{"compound": "Y2Al", "space_group": "Pnma", "system": "(101) slab", "method": "r²SCAN", "remark": "on (101), C next to Y, H to Al and Y", "dissociative chemisorption energy of CH4 with fragments on neighbouring sites at the r²SCAN level [eV]": -0.49}
{"compound": "BaOsB", "space_group": "P4/nmm", "system": "(001) slab", "method": "r²SCAN", "remark": "on (001), nearest to Ba", "dissociative chemisorption energy of CH4 with fragments on neighbouring sites at the r²SCAN level [eV]": -0.87}
{"compound": "MgTiGa2", "space_group": "P4/mmm", "system": "(111) slab", "method": "r²SCAN", "remark": "on (111), C next to Mg and Ti, H to Ga, Mg and Ti", "dissociative chemisorption energy of CH4 with fragments on neighbouring sites at the r²SCAN level [eV]": 0.00}
{"compound": "SrCu4Al2", "space_group": "I4/mcm", "system": "(310) slab", "method": "r²SCAN", "remark": "on (310), next to Al and Sr", "dissociative chemisorption energy of CH4 with fragments on neighbouring sites at the r²SCAN level [eV]": -0.36}
{"compound": "CrAu7", "space_group": "Fm-3m", "system": "(111) slab", "method": "r²SCAN", "remark": "on the CrAu3 side of (111), C next to Cr, H to Au and Cr", "dissociative chemisorption energy of CH4 with fragments on neighbouring sites at the r²SCAN level [eV]": 1.05}
{"compound": "SmPd3Se4", "space_group": "Pm-3n", "system": "(110) surface", "method": "r²SCAN", "remark": "on the second side of (110), nearest to Pd", "dissociative chemisorption energy of CH4 with fragments on neighbouring sites at the r²SCAN level [eV]": 0.57}
{"compound": "LiGeTe2", "space_group": "P-1", "system": "(001) slab", "method": "r²SCAN", "remark": "on (001), C next to Ge, H to Te", "dissociative chemisorption energy of CH4 with fragments on neighbouring sites at the r²SCAN level [eV]": -0.13}
{"compound": "Ba4RuO6", "space_group": "R-3c", "system": "(11-20) slab", "method": "r²SCAN", "remark": "on (11−20), C next to Ba, H to O", "dissociative chemisorption energy of CH4 with fragments on neighbouring sites at the r²SCAN level [eV]": 0.64}
{"compound": "Y2Ir", "space_group": "Pnma", "system": "(001) surface", "method": "r²SCAN", "remark": "on (001), C next to Y, H to Ir", "dissociative chemisorption energy of CH4 with fragments on neighbouring sites at the r²SCAN level [eV]": -0.89}
{"compound": "Zr3Pd3Sb4", "space_group": "I-43d", "system": "(110) surface", "method": "r²SCAN", "remark": "on (110), nearest to Pd and Zr", "dissociative chemisorption energy of CH4 with fragments on neighbouring sites at the r²SCAN level [eV]": 0.07}
{"compound": "Y2PdZn16", "space_group": "R3m", "system": "(0001) slab", "method": "r²SCAN", "remark": "on the YZn3 side of (0001), next to Y and Zn", "dissociative chemisorption energy of CH4 with fragments on neighbouring sites at the r²SCAN level [eV]": -0.03}
{"compound": "ScCoSn", "space_group": "Pnma", "system": "(101) slab", "method": "r²SCAN", "remark": "on (101), next to Co and Sc", "dissociative chemisorption energy of CH4 with fragments on neighbouring sites at the r²SCAN level [eV]": -0.16}
{"compound": "HoScRh8B8", "space_group": "P-4m2", "system": "(001) slab", "method": "r²SCAN", "remark": "on (001), nearest to Ho and Rh", "dissociative chemisorption energy of CH4 with fragments on neighbouring sites at the r²SCAN level [eV]": 0.38}
{"compound": "Hf4Zr3N8", "space_group": "C2/m", "system": "(20-1) slab", "method": "r²SCAN", "remark": "on the HfZr2N4 side of (20−1), C next to Zr, H to N", "dissociative chemisorption energy of CH4 with fragments on neighbouring sites at the r²SCAN level [eV]": 0.01}
{"compound": "MgTe", "space_group": "F-43m", "system": "(110) surface", "method": "r²SCAN", "remark": "on (110), nearest to Mg and Te", "dissociative chemisorption energy of CH4 with fragments on neighbouring sites at the r²SCAN level [eV]": 2.07}
{"compound": "CdAsP", "space_group": "P43212", "system": "(001) slab", "method": "r²SCAN", "remark": "on (001), C next to Cd, H to P", "dissociative chemisorption energy of CH4 with fragments on neighbouring sites at the r²SCAN level [eV]": 1.21}
{"compound": "MnFe2Ga3", "space_group": "Cmmm", "system": "(131) surface", "method": "r²SCAN", "remark": "on (131), next to Fe and Mn", "dissociative chemisorption energy of CH4 with fragments on neighbouring sites at the r²SCAN level [eV]": 0.63}
{"compound": "beta-cadmium diphosphide", "space_group": "P43212", "system": "(001) slab", "method": "r²SCAN", "remark": "on (001), C next to Cd, H to P", "dissociative chemisorption energy of CH4 with fragments on neighbouring sites at the r²SCAN level [eV]": 1.14}
{"compound": "MgZnGe", "space_group": "Pnma", "system": "(100) surface", "method": "r²SCAN", "remark": "on (100), C next to Mg, H to Ge", "dissociative chemisorption energy of CH4 with fragments on neighbouring sites at the r²SCAN level [eV]": 0.93}
{"compound": "Sc3Ga2Ge3", "space_group": "Cmcm", "system": "(001) slab", "method": "r²SCAN", "remark": "on (001), nearest to Ge and Sc", "dissociative chemisorption energy of CH4 with fragments on neighbouring sites at the r²SCAN level [eV]": 1.20}
{"compound": "Mg3TiNi2", "space_group": "Fd-3m", "system": "(111) slab", "method": "r²SCAN", "remark": "on (111), next to Mg and Ti", "dissociative chemisorption energy of CH4 with fragments on neighbouring sites at the r²SCAN level [eV]": -1.43}
{"compound": "YZr2N3", "space_group": "I4/mmm", "system": "(110) slab", "method": "r²SCAN", "remark": "on (110), C next to Zr, H to N", "dissociative chemisorption energy of CH4 with fragments on neighbouring sites at the r²SCAN level [eV]": 0.42}
{"compound": "Sc6Os7Al16", "space_group": "Fm-3m", "system": "(111) slab", "method": "r²SCAN", "remark": "on the Sc side of (111), C next to Sc, H to Al and Sc", "dissociative chemisorption energy of CH4 with fragments on neighbouring sites at the r²SCAN level [eV]": -1.11}
{"compound": "Be4Te3Se", "space_group": "P-4m2", "system": "(114) slab", "method": "r²SCAN", "remark": "on (114), C next to Be, H to Te", "dissociative chemisorption energy of CH4 with fragments on neighbouring sites at the r²SCAN level [eV]": 1.45}